Formula, Space group, System, Functional, Remark, Result
Fe (001), #225, 6.8 Å film, PBEsol, -, mean distance to the nearest neighbour 2.419 Å; distance between the film's outermost nuclei 5.779 Å; shortest distance between two atoms 2.419 Å
ordered HfSe0.25S1.75, -, atomically thin sheet, PBEsol, doubtful: the cell and its end members may not have kept one structure, energy of mixing from HfS2 and HfSe2 as such sheets -0.425 meV/atom
Mg6S3Te2Se (10-10), #157, 19.2 Å film, LDA, -, ionization potential 6.11 eV
Cd2SSe, P3m1, -, HSE06@PBE, -, theoretical widest gap near the Fermi level 1.453 eV; theoretical gap between filled and empty levels 1.453 eV
In2Ni, #140, -, SevenNet-l3i5 (machine-learned potential), -, shear modulus (Hill average) 22.76 GPa; Young's modulus (Hill average) 62.46 GPa; elastic constant C11 117.3 GPa; elastic constant C12 70.21 GPa; elastic constant C13 61.09 GPa; elastic constant C33 115.0 GPa
Sn4Ni3 (001), #12, 15.3 Å film, PW91, doubtful: it includes the strain energy of another functional's geometry, surface energy 1.00 J/m2
SnPb2S2Te, #156, -, PBE, -, lattice constant a 4.340 Å; lattice constant c 10.63 Å
ordered GaTe0.5Se0.5, #8, "atomically thin sheet, 2 layers", r2SCAN+D3(BJ), doubtful, ionization potential 5.55 eV